DFT results

[HISS] Co2FeGa (Fm-3m, #225) (remark: doubtful; without LO-TO splitting): maximum zone-center phonon frequency (no LO-TO splitting) = 269 cm-1
[r²SCAN] As2B5N3 (Amm2, #38): D_calc = 3.744 g/cc, nearest-neighbor distance averaged over all atoms = 1.607 Å, lattice constant a = 3.445 Å, b-axis length = 2.676 Å, length of lattice vector c = 23.66 Å, average bond length from As to its 4 closest atoms = 2.056 Å
[r²SCAN] CuPS3 (P42/mnm, #136), at a pressure of 6 GPa (remark: without LO-TO splitting): maximum zone-center phonon frequency (no LO-TO splitting) = 592 cm-1
[HSE06] Al3InNSb3 (R3m, #160): computed VBM–CBM gap = 0.00 eV